Calculations on the etch step (*Ge)2GeF2 + HF(g) + H2O(g) → (*Ge)GeF3 + *GeH + H2O(g) (HF breaking the Ge-Ge back bond, with H2O as the proton's relay; once the site has reacted with 1 HF) on H-covered Ge(111) with one adatom bound to each topmost Ge (1.25 nm² surface cell) with r²SCAN+rVV10 yield a Ge-F distance at the transition state (a bond that the reaction forms) of 1.80 Å, a O-H distance at the transition state (a bond that the reaction forms) of 0.97 Å, a Ge-H distance at the transition state (a bond that the reaction forms) of 1.76 Å, a F-H distance at the transition state (a bond that the reaction breaks) of 1.95 Å, a O-H distance at the transition state (a bond that the reaction breaks) of 1.36 Å and a Ge-Ge distance at the transition state (a bond that the reaction breaks) of 3.18 Å.